Computed values

1. Ba2Pt2Zn (space group R-3m): AM05 (remark: doubtful: it includes the strain energy of another functional's geometry) energy of formation -0.55 eV per atom
2. La3Zn2Ge (lanthanum zinc germanide) (space group #123): SevenNet-l3i5 (machine-learned potential) energy of formation -0.49 eV per atom
3. LuIn3O4F4 (space group #1): WC (remark: doubtful: it includes the strain energy of another functional's geometry) energy of formation -2.51 eV per atom
4. Y3AsBi2 (space group #164): LDA energy of formation -1.24 eV per atom
5. K4Na4SOSe2 (space group #107): AM05 energy of formation -1.10 eV per atom
6. CaPdCu (space group Imma): PET-OMat-S (machine-learned potential) energy of formation -0.51 eV per atom
7. Pb3SiO8 (space group #71): PBEsol energy of formation -1.23 eV per atom
8. Hg3BeSe2Te2 (space group #25): SOGGA energy of formation -0.18 eV per atom